Calculated properties

Br4CsI2KTa [I-4m2, tetragonal] | TM (remark: doubtful: the cell and its end members may not have kept one structure) | E_mix (ref. Cs2TaBr4I2 and K2TaBr4I2, both I4/mmm): 4.239 meV atom⁻¹